First-principles data

Compound; Symmetry; Case; Theory; Remark; Result
bare Mo(110) surface; -; "reaction MoO2Br2 → MoO2Br* + Br* at a full inhibitor layer of acetylacetone (enol) (bound by Hacac → C5H7O2* + ½ H2; 3.3 per nm²), 1.54 nm² supercell, gas pressure 10 Pa"; transition-state theory on optB88-vdW//r2SCAN+rVV10; "not checked against measurements; from a constrained structure, not a true saddle; the adsorbed precursor is ionized, so this holds only at about one per cell; the inhibitors move aside, over an unknown barrier; the top may be a constrained point on the way into the layer; with estimated vibrations"; log10 of the rate constant from the adsorbed state in s⁻¹ at 400 °C -5.3
pristine Ta(110); -; ordered monolayer of the carboxylic acid C9H18O2 (R-COOH → RCOO* + ½ H2, R = octyl), packing density 5.21 molecules/nm², 2 per supercell; optB88-vdW on rev-vdW-DF2 geometries; "not checked against measurements; noisy by about 0.05 eV"; work function Φ of the uncoated substrate 4.99 eV
gas-phase dissociative electron attachment e⁻ + CH2C≡CH → CH2C⁻ + CH; -; parent molecule: propargyl radical; r2SCAN-D4//ωB97X-D3(BJ); not checked against measurements; thermochemical threshold Eth(0 K) 6.48 eV
palladium monosilicide; Pnma; point defect Pd_i; r²SCAN; not checked against measurements; "migration volume along c -0.6 Å3; ν* (Vineyard), ∥ c 34 THz; magnitude of the imaginary frequency at the saddle point along c 1.9 THz"
capacitor at V = 0 (film: wurtzite AlN (0001), both electrodes: TiC (111) with Ti termination); -; sharp-interface monodomain model, 8 cation planes, TiC (NaCl prototype, Fm-3m) strained to the film's in-plane cell; PBEsol with a finer k-mesh on r2SCAN+rVV10 geometries; "the same calculation in r2SCAN+rVV10 missed its lab check; includes any change in the interface's bonding"; change in electron Schottky barrier height on polarization reversal (P away from minus toward the electrode) -0.73 eV
substitutional Al at a site 3.7 Å below the Cu(110) surface; -; -; rev-vdW-DF2; -; "Δz of Al from the topmost clean-surface atoms (positive outward) -3.72 Å; off-center displacement of Al 0.02 Å; distance between Al and the closest Cu atom 2.55 Å; AIM atomic charge q_Al 1.55 e; largest atomic displacement in the host lattice 0.04 Å"
gas-phase proton-transfer reaction MoO2Cl2 + HCOOH → MoO2(HCOO)Cl + HCl; -; -; transition-state theory with Eckart tunneling on ωB97M-V//ωB97X-D3(BJ); this method missed its lab check on rates; "common logarithm of the limiting high-pressure reaction probability per collision at 100 °C -9.1; common logarithm of the limiting high-pressure reaction probability per collision at 200 °C -8.4; common logarithm of the limiting high-pressure reaction probability per collision at 300 °C -7.8; common logarithm of the limiting high-pressure reaction probability per collision at 400 °C -7.4"
substrate-free HfO2 film 8 cation layers thick, cut parallel to the (110) plane of the tetragonal P42/nmc crystal; -; indexed with a = 3.6 Å, b = 3.6 Å, c = 5.2 Å, coverage of 2 H2O per 26 Å² on each surface; LDA on r2SCAN+rVV10 geometries; "the same calculation in r2SCAN+rVV10 missed its lab check; it may have no barrier to the lower form; only metastable"; "specific surface energy (mean of both faces, relative to the crystal and free H2O at 0 K) -0.68 J/m^2; average adsorption energy E_ads per H2O molecule, referenced to the clean slab (negative if favourable) -2.292 eV"
baddeleyite (zirconia); -; point defect Mo_Zr, charge +2, atom: Zr with 7 O at 2.04 to 2.24 Å, 4.0 Å from the defect; r²SCAN; -; "QTAIM atomic charge of Zr in the ground state 2.67 e; Δq_Bader(Zr) relative to the pristine bulk 0.01 e"
P-doped 3C-SiC (F-43m) with 3.12% of the C sites substituted (1.5×10²¹ cm⁻³); -; periodically repeated neutral dopants, lattice constants fixed at the undoped r2SCAN values, no SOC; LAK on r2SCAN geometries; not checked against measurements; "doping-induced shift of the lowest level of the split conduction band edge -0.387 eV; spectral weight of the lowest level of the split conduction band edge 33 %; change in energy on doping of the second-lowest level arising from the conduction band edge splitting -0.042 eV; spectral weight of the second-lowest sublevel of the split CBM 66 %"
polar orthorhombic (Pca21) HfO2 with Er on 6.25% of the cation sites and compensating vacancies on 1.56% of the O sites; -; (111) film at -2% biaxial strain, one quasi-random Hf30Er2O63 cell; r2SCAN+rVV10; -; "average Born effective charge of Er 3.92 e; average Born effective charge of Hf 5.17 e; average Born effective charge of O -2.59 e"
amorphous In-Ga-Zn-O (In:Ga:Zn = 4:2:3); -; O atom (neighbours Zn at 1.87 Å (which has 4 O), In at 2.06 Å (5 O), In at 2.08 Å (6 O)), pristine, quenched model 2; HSE06 ΔSCF on r2SCAN geometries; "not checked against measurements; a learned potential made the glass"; oxygen 1s core-level binding energy minus its mean value in the film without defects -0.53 eV
NH2 adsorbed on monolayer WSe2 (freestanding); -; adsorbed as the whole molecule, 0.66 per square nanometre; r2SCAN+rVV10; -; "net charge of the adsorbed species by Bader partitioning -0.05 e; shift in the local vacuum level above the surface upon adsorption -0.13 eV; absolute value of the Hirshfeld magnetic moment on the adsorbate 0.89 Bohr magnetons"
tetragonal dimolybdenum boride; I4/mcm; r2SCAN-optimized geometry; r2SCAN + Boltzmann transport with a constant mean free path; "not checked against measurements; the lattice has imaginary phonons at 295 K in one or more functionals"; "transverse Lorentz-force magnetoresistance Δρ/ρ (mean over three axes, B × MFP = 100 T nm) 2.0 %; transverse Lorentz-force magnetoresistance Δρ/ρ (mean over three axes, B × MFP = 1000 T nm) 45 %; orbital Δρ/ρ (B ∥ I, three-axis average, Bℓ = 100 T nm) 0.93 %; orbital Δρ/ρ (B ∥ I, three-axis average, Bℓ = 1000 T nm) 16 %"
aluminum phosphide; F-43m; bismuth replacing phosphorus at the intrinsic stacking fault on the (111) plane, charge state 0; PBEsol on rescaled r2SCAN geometries (VASP); not checked against measurements; segregation energy at the site closest to the fault plane (negative = bound) -0.028 eV
reactant complex of the gas-phase reaction HfCp2Cl2 + HOSiH2OSiH2OH → Hf(OSiH2OSiH2OH)Cp2Cl + HCl; -; "singlet; path: proton relay through the neighboring OH; second reactant: a molecular model of a pair of neighbouring silanols; surface modeled: silica"; PW6B95-D3(BJ)//ωB97X-D3(BJ); not checked against measurements; enthalpy relative to the separated reactants at 298 K -44.1 kJ mol⁻¹
amorphous SiO2 with 4.1 OH per nm²; -; "bis(ethylbenzene)molybdenum adsorbed on a full inhibitor layer of bis(dimethylamino)dimethylsilane (bound by SiMe2(NMe2)2 + H* → SiC4H12N* + C2H7N; 2.1 per nm²), less one molecule per cell,, 1.45 nm² cell, gas at 10 Pa"; transition-state theory on rev-vdW-DF2//r2SCAN+rVV10; "not checked against measurements; one patch of a glass that a learned potential made; the reference layer relaxed to a lower form; the slab has a lower form; with estimated vibrations"; log10(equilibrium coverage) of the molecularly adsorbed species at 250 °C, as a fraction of sites and with reactions neglected -7.2
iridium monosilicide; Pnma; O interstitial migration, along the [010] axis of maximum diffusivity; r2SCAN + harmonic transition-state theory; "not checked against measurements; one hop wasn't confirmed by a DFT saddle, so a barrier may be higher; most of the impurity would be trapped at vacancies, so a measured diffusivity would be lower"; "log10 of the diffusion coefficient in m²/s at 100 °C -11.1; log10 of the diffusion coefficient in m²/s at 400 °C -9.3; log10 of the diffusion coefficient in m²/s at 800 °C -8.4; activation energy for diffusion from the Arrhenius slope at 400 °C 0.31 eV; log₁₀[D₀/(m² s⁻¹)] at 400 °C -6.9"
polar orthorhombic (Pca21) Hf0.75Zr0.25O2 with Ga on 6.25% of the cation sites and compensating vacancies on 1.56% of the O sites; -; mechanically free, single Hf23Zr7Ga2O63 SQS, monodomain, long axis as 1, polarization as 3, sign of P taken from the fluorite reference; LDA; not checked against measurements; "elastic modulus C11 375 GPa; elastic modulus C22 399 GPa; elastic modulus C33 402 GPa; elastic modulus C23 139 GPa; elastic modulus C13 123 GPa; elastic modulus C12 153 GPa"
4H-SiC; P63mc; interstitial C next to interstitial F, 4H polytype, charge -2, spin 1/2, about Cs symmetry, nucleus: Si with 4 C at 1.84 to 1.89 Å, 4.39 Å from the atom with the most spin, mean of 2 alike; r2SCAN on HSE06 geometries; the isotropic part lacks core polarization; "isotropic hyperfine constant a(²⁹Si) -26.1 MHz; ²⁹Si dipolar hyperfine coupling T (A∥ = a_iso + 2T) -2.27 MHz"
gas-phase dissociative ionization e⁻ + SiMe(NH2)3 → SiMe(NH2)2⁺ + NH2 + 2 e⁻; -; -; ωB97M-V//ωB97X-D3(BJ); not checked against measurements; thermochemical threshold Eth(0 K) 10.12 eV
the aqueous cleavage of the Hf-O bond of Hf(OH)3-OZr(OH)3 (a cluster model of doped or mixed HfO2) by HF with H3O⁺; -; 3 further explicit waters, etchant at 1 mol/L, its parts already together, a path on which the metal first binds the new group; ωB97M-V/C-PCM//B3LYP-D4; "this method missed its lab check; another path, with a much lower barrier, may be taken instead; the metal has fewer neighbors than in many solids, so may react far more easily than its film; the metal may hold too few waters; ωB97M-V's barriers on metals are below measured ones; forms with a further bridge, which can be much lower, were left out"; "activation free energy at 25 °C (largest rise from the reactants or any earlier minimum) 89.4 kJ mol⁻¹; log10 of the Eyring rate constant per bond (s⁻¹) at 25 °C and 1 M preassociated etchant -2.9"
gas-phase dissociation Hf(NH2)2(NMe2)2⁺ → Hf(NH2)2(NMe2) + NMe2⁺; -; -; ωB97M-V//ωB97X-D3(BJ); "not checked against measurements; a ground state's spin is unsure; the ion is taken intact, though it has a lower isomer"; 0 K dissociation energy 5.82 eV
the gas-phase reaction GaHCl2 → GaHCl + Cl; -; -; a collision-limit estimate on CCSD(T)//PBE0-D3(BJ); not checked against measurements; "upper-bound log10 k(p→∞) at 200 °C, with k in s⁻¹ -29.7; upper-bound log10 k(p→∞) at 300 °C, with k in s⁻¹ -21.6; upper-bound log10 k(p→∞) at 400 °C, with k in s⁻¹ -15.9"
(001)-oriented silicon with a chemisorbed hydrogen adlayer (2×1 reconstruction); -; "reaction GeH3SiH3(g) + H* → SiH3* + GeH4(g) (exchange with a surface group; the two bonds swap partners) at a surface Ge atom next to Ge, cell area 2.36 nm²"; transition-state theory on HSE06-D3(BJ)//r2SCAN+rVV10 with a CCSD(T) cluster correction; not checked against measurements; "log10 of the number of barrier crossings per second per free site from the gas at 1 Torr and 400 °C -13.3; log10 of the number of barrier crossings per second per free site from the gas at 1 Torr and 600 °C -9.6; log10 of the number of barrier crossings per second per free site from the gas at 1 Torr and 800 °C -7.2; log10 of the number of barrier crossings per second per free site from the gas at 1 Torr and 1000 °C -5.5; log10(kf/s⁻¹) at 400 °C starting from the adsorbed pre-reaction complex -5.5; log10(kf/s⁻¹) at 600 °C starting from the adsorbed pre-reaction complex -1.2"
a-SiO2 between two Ru(0001) contacts (1.1 extra O/nm²); -; "Ru atom (bonded to 1 F at 2.42 Å and 9 Ru at 2.57 to 2.77 Å; bonded to the added F; in the electrode's outer plane) at F on O's site (2.4 Å into the amorphous SiO2 from the electrode's outer plane) in a stack"; PBEsol ΔSCF on r2SCAN geometries; "atoms' shifts narrowly missed their lab check; one small model of the interface"; "Ru 3d binding energy shift with respect to the same atom without the defect -0.34 eV; Ru 3d core-level shift in the initial-state approximation, with respect to the same atom in the absence of the defect -0.35 eV; final-state contribution to the Ru 3d core-level shift relative to the same atom without the defect 0.01 eV"
diamond cubic Si; Fd-3m; N on Si's site next to N on Si's site, in its lowest form at each charge; r²SCAN; -; "algebraically smallest eigenvalue of Pij, the elastic dipole tensor, in the 0 charge state (positive if the crystal expands) -34.7 eV; median of the three elastic dipole tensor eigenvalues for the defect with charge 0 (positive when the crystal tends to expand) -34.7 eV; maximum eigenvalue of the elastic dipole tensor Pij for q = 0 (positive = expansive) -2.3 eV"
amorphous In-Ga-Zn oxide (In:Ga:Zn = 3:2:1); -; "Ga atom (bonded to 5 O; 3.18 Å from the defect) at interstitial H (charge +1; as a hydroxyl; nearest metals Ga at 2.4 Å, In at 2.6 Å, In at 2.9 Å, In at 2.9 Å and In at 3.1 Å)"; LAK on r2SCAN geometries; "such values missed their lab check; a learned potential made the glass; includes a lasting rearrangement of the glass"; NQCC C_Q for Ga-71 3.3 MHz
the aqueous cleavage of the Si-N bond of Si(NHSiH3)2F-NHSiH3 (a cluster model of silicon nitride) by water (helped by ethylenediamine); -; 3 further explicit waters, etchant at 1 mol/L, associative path; ωB97M-V/SMD//B3LYP-D4; "this method missed its lab check; ωB97M-V's Si-N barriers are far below those from measured etch rates"; "gas-phase electronic contribution to the activation free energy at 25 °C -30.9 kJ mol⁻¹; continuum solvation contribution to ΔG‡ at 25 °C 7.9 kJ mol⁻¹; vibrational zero-point term in the activation Gibbs energy at T = 25 °C 9.1 kJ mol⁻¹; ΔH_therm contribution to ΔG‡(25 °C) -1.0 kJ mol⁻¹; entropic component of the activation free energy (−TΔS, 25 °C) 58.1 kJ mol⁻¹"
bare Pt(111) surface; -; "reaction Hf(NMe2)4 → Hf(NMe2)3* + NMe2* (Hf(NMe2)4 = tetrakis(dimethylamido)hafnium) at a full inhibitor layer of acetylacetone (enol) (bound by Hacac → C5H7O2* + ½ H2; 2.4 per nm²), 1.67 nm² supercell, gas pressure 10 Pa"; transition-state theory on optB88-vdW//r2SCAN+rVV10; "not checked against measurements; from a constrained structure, not a true saddle; other bonds change too; the inhibitors move aside, over an unknown barrier; the product can fall back, so it assumes a further step that takes 1 s; with estimated vibrations"; "log10 of the net rate per site in s⁻¹ at 150 °C, ignoring competing reactions -14.6; log10 of the net rate per site in s⁻¹ at 250 °C, ignoring competing reactions -14.7; log10 of the net rate per site in s⁻¹ at 350 °C, ignoring competing reactions -15.3"
the reaction SiFCH3* → CH3* + SiF* on Ni-terminated δ-Ni2Si(100) (axes b < a < c); -; -; rev-vdW-DF2; -; "carbon-silicon distance in the activated complex (bond being broken) 2.57 Å; imaginary frequency of the transition state (magnitude, rigid slab) 82 cm-1; Q_ads^TS (Bader, net) 0.25 e; zero-point energy correction to the forward activation energy -0.04 eV"
electron-impact ion-pair formation from gas-phase TiH3 giving rearranged TiH2⁺ and H⁻; -; -; PBE0-D3(BJ)//ωB97X-D3(BJ); not checked against measurements; thermochemical threshold Eth(0 K) 8.68 eV